Simulation summary

PBEsol+D3(BJ) predicts that AgCsBr2 (P4/nmm) has an energy of formation of -1.40 eV per atom.